First-principles data

HgCd2Mg2SeTe4 (space group Cm) was studied in PBEsol, where its average electron effective mass equals 0.09 m_0.

Within PBEsol, YTaO4 (yttrium tantalate) (space group I4_1md) is found to have an average electron effective mass of 0.96 m_0.

Within PBEsol+D3(BJ), K2HSBr (space group P21/m) is found to have an average electron effective mass of 0.39 m_0.

PtSrPoO6 (space group P312) was studied in PBEsol, where its average electron effective mass equals 1.03 m_0.

Al2Se3 (aluminum selenide) (space group Cmc2_1) was studied in HSE06+D3(BJ), where its average electron effective mass equals 0.46 m_0.

Within rev-vdW-DF2, AlGaSiO5 (space group Cmc21) is found to have an average electron effective mass of 0.41 m_0.

Within r2SCAN, AlInCu2Te4 (space group I-4) is found to have an average electron effective mass of 0.11 m_0.

Within PBEsol, Zn2CdMg2Se5 (space group Imm2) is found to have an average electron effective mass of 0.12 m_0.

Within r2SCAN, In3Al3GaP2As5 (space group Cm) is found to have an average electron effective mass of 0.10 m_0.

Within HSEsol, an atomically thin sheet of MoWS3Se (space group C2/m) (3 monolayers) is found to have an average electron effective mass of 0.43 m_0.

Hg3Pb2SnCa3O6Cl6 (space group Cm) was studied in HLE16, where its average electron effective mass equals 1.09 m_0.

Within BLYP, AuCs2Br7 (space group I4/mmm) is found to have an average electron effective mass of 0.44 m_0.